{"formula": "TiGeSi2O8", "sg": "Immm, orthorhombic", "xc": "SevenNet-l3i5 (machine-learned potential)", "polycrystalline shear modulus in the Voigt-Reuss-Hill approximation [GPa]": 143.1, "aggregate Young's modulus Y (VRH) [GPa]": 356.2, "highest Gamma-point phonon wavenumber of the calculated cell [cm⁻¹]": 860.6, "formation energy referenced to the Cmmm phases of GeSiO4 and TiSiO4 [meV/atom]": 20.37, "Poisson's ratio (Hill)": 0.245, "longitudinal sound velocity vl (polycrystalline) [km s⁻¹]": 9.527}
{"formula": "Sc3CoAl3Si2", "sg": "P-62m, hexagonal", "xc": "MACE-MPA-0 (machine-learned potential)", "polycrystalline shear modulus in the Voigt-Reuss-Hill approximation [GPa]": 75.18, "aggregate Young's modulus Y (VRH) [GPa]": 183.9, "elastic stiffness coefficient c11 [GPa]": 189.5, "elastic stiffness coefficient c12 [GPa]": 58.82, "elastic stiffness coefficient c13 [GPa]": 74.87, "elastic stiffness coefficient c33 [GPa]": 201.8}
{"formula": "SrTiF6", "sg": "R-3m, rhombohedral", "xc": "PBEsol", "polycrystalline shear modulus in the Voigt-Reuss-Hill approximation [GPa]": 18.39, "aggregate Young's modulus Y (VRH) [GPa]": 50.33, "elastic stiffness coefficient c11 [GPa]": 90.90, "elastic stiffness coefficient c12 [GPa]": 64.17, "elastic stiffness coefficient c13 [GPa]": 35.01}
{"formula": "HgZn4S2Te3", "sg": "R3m, rhombohedral", "xc": "Stillinger-Weber (force field)", "polycrystalline shear modulus in the Voigt-Reuss-Hill approximation [GPa]": 27.94, "aggregate Young's modulus Y (VRH) [GPa]": 75.08, "elastic stiffness coefficient c11 [GPa]": 134.4, "elastic stiffness coefficient c12 [GPa]": 69.58, "elastic stiffness coefficient c13 [GPa]": 53.26, "elastic stiffness coefficient c33 [GPa]": 108.0}
{"formula": "In3B2As5", "sg": "Imm2, orthorhombic", "xc": "PET-OMat-S+D3(BJ) (machine-learned potential)", "polycrystalline shear modulus in the Voigt-Reuss-Hill approximation [GPa]": 37.17, "aggregate Young's modulus Y (VRH) [GPa]": 95.43, "Poisson's ratio (Hill)": 0.284, "calculated Vickers hardness (empirical relation) [GPa]": 5.612, "longitudinal sound velocity vl (polycrystalline) [km s⁻¹]": 4.644, "transverse elastic wave velocity in the polycrystal [km s⁻¹]": 2.551}
{"formula": "In4PAsN2", "sg": "P-42m", "xc": "PET-OMAD-S (machine-learned potential)", "polycrystalline shear modulus in the Voigt-Reuss-Hill approximation [GPa]": 36.33, "aggregate Young's modulus Y (VRH) [GPa]": 95.26, "elastic stiffness coefficient c11 [GPa]": 121.3, "elastic stiffness coefficient c12 [GPa]": 70.37, "elastic stiffness coefficient c13 [GPa]": 63.79, "elastic stiffness coefficient c33 [GPa]": 118.2}
{"formula": "ScPd2Ga2", "sg": "P-3m1, trigonal", "xc": "PET-OMAD-S (machine-learned potential)", "polycrystalline shear modulus in the Voigt-Reuss-Hill approximation [GPa]": 33.17, "aggregate Young's modulus Y (VRH) [GPa]": 90.66, "elastic stiffness coefficient c11 [GPa]": 165.4, "elastic stiffness coefficient c12 [GPa]": 74.06, "elastic stiffness coefficient c13 [GPa]": 75.52, "elastic stiffness coefficient c33 [GPa]": 260.1}
{"formula": "Ba7CaCd2", "sg": "P1, triclinic", "xc": "MACE-MPA-0 (machine-learned potential)", "polycrystalline shear modulus in the Voigt-Reuss-Hill approximation [GPa]": 7.94, "aggregate Young's modulus Y (VRH) [GPa]": 19.49, "highest Gamma-point phonon wavenumber of the calculated cell [cm⁻¹]": 102.9, "formation energy referenced to the I4/m phases of Ca4Cd and Ba4Cd [meV/atom]": 9.719, "Poisson's ratio (Hill)": 0.227, "longitudinal sound velocity vl (polycrystalline) [km s⁻¹]": 2.378}
{"formula": "LiCa2SbO", "sg": "P4/mmm, tetragonal", "xc": "MACE-MPA-0 (machine-learned potential)", "polycrystalline shear modulus in the Voigt-Reuss-Hill approximation [GPa]": 44.92, "aggregate Young's modulus Y (VRH) [GPa]": 106.8, "elastic stiffness coefficient c11 [GPa]": 110.0, "elastic stiffness coefficient c12 [GPa]": 33.65, "elastic stiffness coefficient c13 [GPa]": 34.27, "elastic stiffness coefficient c33 [GPa]": 91.71}
{"formula": "Cd4Se3O", "sg": "P-43m, cubic", "xc": "PBEsol", "polycrystalline shear modulus in the Voigt-Reuss-Hill approximation [GPa]": 13.47, "aggregate Young's modulus Y (VRH) [GPa]": 37.65, "highest Gamma-point phonon wavenumber of the calculated cell [cm⁻¹]": 350.9, "formation energy referenced to the F-43m phases of CdSe and CdO [meV/atom]": 60.30, "Poisson's ratio (Hill)": 0.398, "longitudinal sound velocity vl (polycrystalline) [km s⁻¹]": 3.667}
{"formula": "La3H2FCl6", "sg": "Cm, monoclinic", "xc": "rVV10", "polycrystalline shear modulus in the Voigt-Reuss-Hill approximation [GPa]": 17.55, "aggregate Young's modulus Y (VRH) [GPa]": 44.32, "highest Gamma-point phonon wavenumber of the calculated cell [cm⁻¹]": 1092, "formation energy referenced to the R3m phases of LaHCl2 and LaFCl2 [meV/atom]": 1.718, "Poisson's ratio (Hill)": 0.263}
{"formula": "In4BP5", "sg": "I-4m2", "xc": "PBEsol", "polycrystalline shear modulus in the Voigt-Reuss-Hill approximation [GPa]": 34.35, "aggregate Young's modulus Y (VRH) [GPa]": 89.58, "elastic stiffness coefficient c11 [GPa]": 122.7, "elastic stiffness coefficient c12 [GPa]": 39.83, "elastic stiffness coefficient c13 [GPa]": 60.27}
{"formula": "AgCuSn", "sg": "I4/mmm, tetragonal", "xc": "PET-OMAD-S (machine-learned potential)", "polycrystalline shear modulus in the Voigt-Reuss-Hill approximation [GPa]": 9.93, "aggregate Young's modulus Y (VRH) [GPa]": 28.72, "elastic stiffness coefficient c11 [GPa]": 116.0, "elastic stiffness coefficient c12 [GPa]": 61.07, "elastic stiffness coefficient c13 [GPa]": 73.16, "elastic stiffness coefficient c33 [GPa]": 154.1}
{"formula": "Ga2AlPAs2", "sg": "P3m1, trigonal", "xc": "PET-OMat-S (machine-learned potential)", "polycrystalline shear modulus in the Voigt-Reuss-Hill approximation [GPa]": 41.37, "aggregate Young's modulus Y (VRH) [GPa]": 102.8, "elastic stiffness coefficient c11 [GPa]": 129.4, "elastic stiffness coefficient c12 [GPa]": 39.46, "elastic stiffness coefficient c13 [GPa]": 30.60, "elastic stiffness coefficient c33 [GPa]": 137.9}
{"formula": "K2NiBr5", "sg": "I4mm, tetragonal", "xc": "PBEsol", "polycrystalline shear modulus in the Voigt-Reuss-Hill approximation [GPa]": 4.91, "aggregate Young's modulus Y (VRH) [GPa]": 13.29, "elastic stiffness coefficient c11 [GPa]": 23.78, "elastic stiffness coefficient c12 [GPa]": 13.20, "elastic stiffness coefficient c13 [GPa]": 12.16, "elastic stiffness coefficient c33 [GPa]": 16.61}
{"formula": "NiCo3GeSi3", "sg": "R3, rhombohedral", "xc": "PET-OMat-S (machine-learned potential)", "polycrystalline shear modulus in the Voigt-Reuss-Hill approximation [GPa]": 89.50, "aggregate Young's modulus Y (VRH) [GPa]": 232.1, "elastic stiffness coefficient c11 [GPa]": 319.4, "elastic stiffness coefficient c12 [GPa]": 128.3, "elastic stiffness coefficient c13 [GPa]": 126.8, "elastic stiffness coefficient c33 [GPa]": 310.6}
{"formula": "Y6AsPSe4", "sg": "C2/m, monoclinic", "xc": "PET-OMAD-S (machine-learned potential)", "polycrystalline shear modulus in the Voigt-Reuss-Hill approximation [GPa]": 39.35, "aggregate Young's modulus Y (VRH) [GPa]": 102.9, "highest Gamma-point phonon wavenumber of the calculated cell [cm⁻¹]": 301.9, "formation energy referenced to the P-3m1 phases of Y3PSe2 and Y3AsSe2 [meV/atom]": 0.387, "Poisson's ratio (Hill)": 0.308, "longitudinal sound velocity vl (polycrystalline) [km s⁻¹]": 4.956}
{"formula": "PtPd2Cu", "sg": "Cmmm, orthorhombic", "xc": "EAM (force field)", "polycrystalline shear modulus in the Voigt-Reuss-Hill approximation [GPa]": 60.65, "aggregate Young's modulus Y (VRH) [GPa]": 166.2, "Poisson's ratio (Hill)": 0.370, "longitudinal sound velocity vl (polycrystalline) [km s⁻¹]": 4.572, "transverse elastic wave velocity in the polycrystal [km s⁻¹]": 2.075, "θD^el [K]": 289.7}
{"formula": "Rb2KTlI4", "sg": "P2/m", "xc": "PBEsol", "polycrystalline shear modulus in the Voigt-Reuss-Hill approximation [GPa]": 5.79, "aggregate Young's modulus Y (VRH) [GPa]": 15.10, "Poisson's ratio (Hill)": 0.305, "longitudinal sound velocity vl (polycrystalline) [km s⁻¹]": 2.207, "transverse elastic wave velocity in the polycrystal [km s⁻¹]": 1.169}
{"formula": "Ba2CaS3", "sg": "P-3m1", "xc": "PBEsol", "polycrystalline shear modulus in the Voigt-Reuss-Hill approximation [GPa]": 28.59, "aggregate Young's modulus Y (VRH) [GPa]": 72.11, "elastic stiffness coefficient c11 [GPa]": 83.05, "elastic stiffness coefficient c12 [GPa]": 29.13, "elastic stiffness coefficient c13 [GPa]": 36.61}
{"formula": "Al3P2As", "sg": "P-4m2, tetragonal", "xc": "GFN1-xTB (tight binding)", "polycrystalline shear modulus in the Voigt-Reuss-Hill approximation [GPa]": 34.82, "aggregate Young's modulus Y (VRH) [GPa]": 89.50, "elastic stiffness coefficient c11 [GPa]": 124.1, "elastic stiffness coefficient c12 [GPa]": 30.38, "elastic stiffness coefficient c13 [GPa]": 54.13, "elastic stiffness coefficient c33 [GPa]": 99.72}
{"formula": "Y2C3N6", "sg": "C2/m, monoclinic", "xc": "SevenNet-0 (machine-learned potential)", "polycrystalline shear modulus in the Voigt-Reuss-Hill approximation [GPa]": 37.51, "aggregate Young's modulus Y (VRH) [GPa]": 100.5, "Poisson's ratio (Hill)": 0.340, "longitudinal sound velocity vl (polycrystalline) [km s⁻¹]": 6.713, "transverse elastic wave velocity in the polycrystal [km s⁻¹]": 3.304, "θD^el [K]": 468.7}
{"formula": "Al8As3N5", "sg": "I-4m2, tetragonal", "xc": "PET-OMat-S (machine-learned potential)", "polycrystalline shear modulus in the Voigt-Reuss-Hill approximation [GPa]": 49.91, "aggregate Young's modulus Y (VRH) [GPa]": 131.1, "highest Gamma-point phonon wavenumber of the calculated cell [cm⁻¹]": 589.3, "formation energy referenced to the F-43m phases of AlAs and AlN [meV/atom]": 403.8, "Poisson's ratio (Hill)": 0.314, "calculated Vickers hardness (empirical relation) [GPa]": 7.536}
{"formula": "Nb2Pt", "sg": "I4/mcm, tetragonal", "xc": "PET-OMat-S (machine-learned potential)", "polycrystalline shear modulus in the Voigt-Reuss-Hill approximation [GPa]": 66.25, "aggregate Young's modulus Y (VRH) [GPa]": 179.5, "elastic stiffness coefficient c11 [GPa]": 299.0, "elastic stiffness coefficient c12 [GPa]": 197.5, "elastic stiffness coefficient c13 [GPa]": 108.2, "elastic stiffness coefficient c33 [GPa]": 426.4}
{"formula": "Cd2Hg4STe5", "sg": "P3m1, trigonal", "xc": "Stillinger-Weber (force field)", "polycrystalline shear modulus in the Voigt-Reuss-Hill approximation [GPa]": 17.35, "aggregate Young's modulus Y (VRH) [GPa]": 46.20, "elastic stiffness coefficient c11 [GPa]": 71.72, "elastic stiffness coefficient c12 [GPa]": 34.77, "elastic stiffness coefficient c13 [GPa]": 31.15, "elastic stiffness coefficient c33 [GPa]": 73.18}
{"formula": "Ti2TaMoSi4", "sg": "Pmm2, orthorhombic", "xc": "PET-OMat-S (machine-learned potential)", "polycrystalline shear modulus in the Voigt-Reuss-Hill approximation [GPa]": 51.25, "aggregate Young's modulus Y (VRH) [GPa]": 138.4, "Poisson's ratio (Hill)": 0.350, "longitudinal sound velocity vl (polycrystalline) [km s⁻¹]": 5.803, "transverse elastic wave velocity in the polycrystal [km s⁻¹]": 2.787, "θD^el [K]": 376.1}
{"formula": "CdHgZn2Se4", "sg": "I-4, tetragonal", "xc": "Stillinger-Weber (force field)", "polycrystalline shear modulus in the Voigt-Reuss-Hill approximation [GPa]": 26.23, "aggregate Young's modulus Y (VRH) [GPa]": 68.58, "highest Gamma-point phonon wavenumber of the calculated cell [cm⁻¹]": 315.6, "formation energy referenced to the I-42d phases of CdZnSe2 and HgZnSe2 [meV/atom]": 0.081, "Poisson's ratio (Hill)": 0.307, "longitudinal sound velocity vl (polycrystalline) [km s⁻¹]": 3.884}
{"formula": "HfTi2CuAu2Al3", "sg": "Amm2, orthorhombic", "xc": "SevenNet-0 (machine-learned potential)", "polycrystalline shear modulus in the Voigt-Reuss-Hill approximation [GPa]": 17.41, "aggregate Young's modulus Y (VRH) [GPa]": 50.07, "Poisson's ratio (Hill)": 0.438, "longitudinal sound velocity vl (polycrystalline) [km s⁻¹]": 4.194, "transverse elastic wave velocity in the polycrystal [km s⁻¹]": 1.393, "θD^el [K]": 184.6}
{"formula": "CrMnCoSi", "sg": "F-43m", "xc": "SevenNet-0 (machine-learned potential)", "polycrystalline shear modulus in the Voigt-Reuss-Hill approximation [GPa]": 39.19, "aggregate Young's modulus Y (VRH) [GPa]": 109.5, "elastic stiffness coefficient c11 [GPa]": 205.7, "elastic stiffness coefficient c12 [GPa]": 164.0, "elastic stiffness coefficient c44 [GPa]": 59.70, "Poisson's ratio (Hill)": 0.397}
{"formula": "Pd2Ni4Zn5Cd", "sg": "I4/mmm, tetragonal", "xc": "SevenNet-0 (machine-learned potential)", "polycrystalline shear modulus in the Voigt-Reuss-Hill approximation [GPa]": 25.68, "aggregate Young's modulus Y (VRH) [GPa]": 72.44, "highest Gamma-point phonon wavenumber of the calculated cell [cm⁻¹]": 217.9, "formation energy referenced to the P4/mmm phases of PdNi2Zn3 and PdNi2Cd3 [meV/atom]": 11.53, "Poisson's ratio (Hill)": 0.410, "longitudinal sound velocity vl (polycrystalline) [km s⁻¹]": 4.313}
{"formula": "Cd2Zn2S3Se", "sg": "Pm", "xc": "PET-OMat-S (machine-learned potential)", "polycrystalline shear modulus in the Voigt-Reuss-Hill approximation [GPa]": 22.32, "aggregate Young's modulus Y (VRH) [GPa]": 59.22, "Poisson's ratio (Hill)": 0.327, "longitudinal sound velocity vl (polycrystalline) [km s⁻¹]": 4.339, "transverse elastic wave velocity in the polycrystal [km s⁻¹]": 2.201, "θD^el [K]": 254.9}
{"formula": "Cs2RbRhF6", "sg": "R-3", "xc": "LDA", "polycrystalline shear modulus in the Voigt-Reuss-Hill approximation [GPa]": 8.11, "aggregate Young's modulus Y (VRH) [GPa]": 23.05, "elastic stiffness coefficient c11 [GPa]": 54.64, "elastic stiffness coefficient c12 [GPa]": 45.60, "elastic stiffness coefficient c13 [GPa]": 46.18, "elastic stiffness coefficient c33 [GPa]": 55.06}